First-principles data

Within r2SCAN, TiHfP (space group Pnma) is found to have a Hf 5d PDOS at E_F (states/eV/Hf atom) of 0.58, a Ti 3d PDOS at E_F (states/eV/Ti atom) of 1.35 and a P 3p PDOS at E_F (states/eV/P atom) of 0.069. Al4ZrCa (space group F-43m) was studied in r2SCAN, where its Ca 3d PDOS at E_F (states/eV/Ca atom) equals 0.47, its Zr 4d PDOS at E_F (states/eV/Zr atom) equals 1.97 and its Al 3p PDOS at E_F (states/eV/Al atom) equals 0.31. Within r2SCAN, Ga2In5Au12 (space group C2/m) is found to have an Au 5d PDOS at E_F (states/eV/Au atom) of 0.068, an In 5s PDOS at E_F (states/eV/In atom) of 0.086, an In 5p PDOS at E_F (states/eV/In atom) of 0.31, a Ga 4s PDOS at E_F (states/eV/Ga atom) of 0.091 and a Ga 4p PDOS at E_F (states/eV/Ga atom) of 0.33. Within r2SCAN, Pb2AlHf5 (space group I4/mcm) is found to have a Hf 5d PDOS at E_F (states/eV/Hf atom) of 1.08, an Al 3p PDOS at E_F (states/eV/Al atom) of 0.14, a Pb 6s PDOS at E_F (states/eV/Pb atom) of 0.010 and a Pb 6p PDOS at E_F (states/eV/Pb atom) of 0.12. Fe5Ge (space group P-3m1) was studied in r2SCAN, where its Fe 3d PDOS at E_F (states/eV/Fe atom) equals 0.59, its Ge 4s PDOS at E_F (states/eV/Ge atom) equals 0.036 and its Ge 4p PDOS at E_F (states/eV/Ge atom) equals 0.23. VAg8S6 (space group Pmn21) was studied in r2SCAN, where its Ag 4d PDOS at E_F (states/eV/Ag atom) equals 0.017, its V 3d PDOS at E_F (states/eV/V atom) equals 0.95 and its S 3p PDOS at E_F (states/eV/S atom) equals 0.075. Ni2CoLa2 (space group Immm) was studied in r2SCAN, where its La 5d PDOS at E_F (states/eV/La atom) equals 0.74, its La 4f PDOS at E_F (states/eV/La atom) equals 0.066, its Co 3d PDOS at E_F (states/eV/Co atom) equals 0.41 and its Ni 3d PDOS at E_F (states/eV/Ni atom) equals 0.39. Within r2SCAN, Ir3Mg2Ge2 (space group R-3m) is found to have an Ir 5d PDOS at E_F (states/eV/Ir atom) of 0.52, a Ge 4s PDOS at E_F (states/eV/Ge atom) of 0.046 and a Ge 4p PDOS at E_F (states/eV/Ge atom) of 0.36.